Q: What does optB86b-vdW give for Zr4AsSeS4 in Cm (remark: doubtful: it includes the strain energy of another functional's geometry)?
A: The mixing enthalpy with respect to C2/m Zr4AsSe5 and C2/m Zr4AsS5 is -7.484 meV/atom.